- Co5Pd2 (C2/m): DFT-LDA DOS within ~0.4 eV of E<sub>F</sub> 1.178 states/eV per atom, spin polarization near the Fermi level -60.39 %, largest on-site spin moment 1.724 Bohr magnetons
- TiHfCN (P4/mmm, tetragonal), under -1% of biaxial strain in the (001) plane (on the ordered crystal's own axes): LAK DOS within ~0.4 eV of E<sub>F</sub> 0.247 states/eV per atom
- iron aluminum hydride Fe<sub>3</sub>AlH (Pm-3m, cubic): RPBE DOS within ~0.4 eV of E<sub>F</sub> 0.716 states/eV per atom, spin polarization near the Fermi level -67.15 %, largest on-site spin moment 2.050 Bohr magnetons
- MoSi4C5 (P3m1), Ga substituting for Si (site 4 of 4), 1 in 16: WC DOS within ~0.4 eV of E<sub>F</sub> 0.164 states/eV per atom
- calcium aluminum arsenide Ca<sub>2</sub>Al<sub>3</sub>As<sub>3</sub> (P4mm, tetragonal): GGA-PBE DOS within ~0.4 eV of E<sub>F</sub> 0.264 states/eV per atom
- GeCSi<sub>6</sub> (Cm, monoclinic): RPBE DOS within ~0.4 eV of E<sub>F</sub> 0.046 states/eV per atom
- HfZrTiN3 (P3m1), under +3% of biaxial strain in the (0001) plane: GGA-PBEsol DOS within ~0.4 eV of E<sub>F</sub> 0.365 states/eV per atom
- chromium molybdenum silicide Cr<sub>2</sub>MoSi (Ama2, orthorhombic): GGA-PBE DOS within ~0.4 eV of E<sub>F</sub> 0.688 states/eV per atom, energy of mixing ΔE<sub>mix</sub> (reference states: Cr<sub>3</sub>Si and Mo<sub>3</sub>Si, both in space group Pm-3n) 49.95 meV atom⁻¹
- WMoN2 (P63/mmc), C substituting for N, 1 in 16: GGA-PBE DOS within ~0.4 eV of E<sub>F</sub> 0.400 states/eV per atom
- alpha-chromium metal: GGA-PBEsol DOS within ~0.4 eV of E<sub>F</sub> 0.732 states/eV per atom
- Nb<sub>2</sub>AsP (Imm2, orthorhombic), under +2% of biaxial strain in the (001) plane ({001} on the underlying tetragonal axes): GGA-PBE DOS within ~0.4 eV of E<sub>F</sub> 0.293 states/eV per atom
- tantalum niobium nitride TaNbN<sub>2</sub> (P-6m2, hexagonal), point defect S<sub>N</sub>, 1 in 24: GGA-PBEsol DOS within ~0.4 eV of E<sub>F</sub> 0.203 states/eV per atom